1. orthorhombic MoWS4 [Pmma], two-dimensional (2D) nanosheet, 1-layer slab: rVV10 EA 4.15 eV